First-principles data

Ta2Nb4O15 (Cm) by MACE-MPA-0 (machine-learned potential) => volume 13.4 Å^3/atom
InGa3TeSe3 (P1), neutral Se-on-Te antisite (site 1 of 2), 32-atom cell, from the pure elements by LDA (remark: doubtful: it includes the strain energy of another functional's geometry) => formation enthalpy -0.39 eV
Ta4RuNi (#97) by MACE-MPA-0 (machine-learned potential) => formation energy from the elements -0.20 eV per atom
SnPtS2Se2, sheet by PBEsol => VBM depth below vacuum 5.44 eV
In3P2Sb (I-4m2), (100) surface, 4.3 Å film by HSE06+D3(BJ) => VBM depth below vacuum 5.10 eV
NbWSe4 (#12) by PBE+D3(BJ) => average interlayer spacing 6.290 Å
ordered GaP0.4As0.6 (#8) by PBEsol => formation energy from the elements -0.35 eV per atom
nickel diantimonide (#58), V(Ni)[0] defect, 24-atom cell by SCAN => DOS near E_F (about ±0.4 eV) 0.439 states/eV per atom